Calculated properties

Ti2PdSi2 [P4/mbm]
functional: r2SCAN+SOC
remark: doubtful: it includes the strain energy of another functional's geometry
formation energy: -0.81 eV per atom

FeCuAl [P4/nmm]
functional: PBEsol
formation energy: -0.23 eV per atom

Ba3NbFe2O9 [P-3m1]
functional: PBEsol
formation energy: -2.42 eV per atom

Ga3AlP2SbAs [P1]
functional: HSE06
formation energy: -0.42 eV per atom

TaMoS4 [Pc], sheet, 1 layer
functional: rVV10
formation energy: -0.96 eV per atom

FeOs2RuAl8 [Pm]
functional: HSE06
remark: doubtful: it includes the strain energy of another functional's geometry
formation energy: -0.49 eV per atom

GeSi2N4 [Pm]
functional: MACE-MPA-0 (machine-learned potential)
formation energy: -0.81 eV per atom

β′-Mg9Si5
functional: optB88-vdW
remark: doubtful: it includes the strain energy of another functional's geometry
formation energy: -0.08 eV per atom

Cd4Hf3SnO12 [P-1]
functional: SevenNet-0 (machine-learned potential)
formation energy: -2.29 eV per atom

HfSi3O8 [Immm]
functional: PBEsol
formation energy: -2.87 eV per atom

Ru3Co7Cu4 [P3m1]
functional: OFR2
remark: doubtful: it includes the strain energy of another functional's geometry
formation energy: 0.15 eV per atom

Zn2SiO4-V [Imma]
functional: r2SCAN-L
remark: doubtful: it includes the strain energy of another functional's geometry
formation energy: -2.07 eV per atom
observed: Zn2SiO4 (R-3): formation enthalpy = -1636.7 kJ/mol (298 K)

Ca2MgPAs [Cmc2_1]
functional: PBEsol
formation energy: -1.08 eV per atom

Na4H4ClF7 [Cm]
functional: PET-MAD-S 1.6+D3(BJ) (machine-learned potential)
formation energy: -2.27 eV per atom

W2PtPd3 [Pmm2]
functional: MS0
remark: doubtful: it includes the strain energy of another functional's geometry
formation energy: -0.21 eV per atom

Zn5Se2Te3 [Imm2]
functional: r2SCAN
formation energy: -0.66 eV per atom

Pt5Te [C2/m]
functional: vdW-DF3-opt2
formation energy: 0.06 eV per atom

SrIr2As2 [I4/mmm]
functional: r2SCAN+SOC
remark: doubtful: it includes the strain energy of another functional's geometry
formation energy: -0.68 eV per atom

Y2Pd2Al [P4/mbm]
functional: SevenNet-0 (machine-learned potential)
formation energy: -0.84 eV per atom

Mn4Co5Ni [P4/mmm]
functional: r2SCAN
formation energy: -0.10 eV per atom

CrNi5 [Amm2]
functional: BEEF-vdW
remark: doubtful: it includes the strain energy of another functional's geometry
formation energy: 0.07 eV per atom

ZnHfO3 [R3c]
functional: PBEsol
formation energy: -2.73 eV per atom

AgBO2 [I-42d]
functional: SevenNet-l3i5 (machine-learned potential)
formation energy: -1.35 eV per atom

Ba2HgSb2 [Cmc2_1]
functional: PET-OMat-S (machine-learned potential)
formation energy: -0.82 eV per atom

Ba2IrPtGe [P4/nmm]
functional: HSE06
formation energy: -0.73 eV per atom

In2Ga5Sb7 [Cm]
functional: r2SCAN+SOC
formation energy: -0.22 eV per atom

HgIn2PbI4 [C2/m]
functional: PBEsol
formation energy: -0.58 eV per atom

SrZnAsF [P4/nmm]
functional: SevenNet-l3i5 (machine-learned potential)
formation energy: -1.92 eV per atom

CaLaNiCu [Amm2]
functional: SevenNet-l3i5 (machine-learned potential)
formation energy: -0.24 eV per atom

BaSrHfSe4 [Pm]
functional: r2SCAN
formation energy: -1.95 eV per atom

MgZn5Sc3As6 [R3]
functional: r2SCAN
formation energy: -0.65 eV per atom

BiSbTe3 [Pmn2_1], 2D form, 1L nanosheet
functional: PET-MAD-S 1.6+D3(BJ) (machine-learned potential)
formation energy: -0.08 eV per atom